[PBEsol] Sr3Sc2TiO9 (P-3m1): volume = 13 Å³ per atom
[PET-OMat-S (machine-learned potential)] LaGa2 (P6/mmm), -1% uniaxial strain along [1-100]: energy relative to the unstrained cell = 0.864 meV/atom, uniaxial stress, positive in tension = -1.144 GPa